First-principles data

Pb incorporated on the Al sublattice in strontium aluminum niobate (Fm-3m) (1 of 4 replaced) was studied in HSE (remark: doubtful), where its net spin moment of the cell equals 0.000 μB and its largest spin moment on one atom equals 0.000 μB.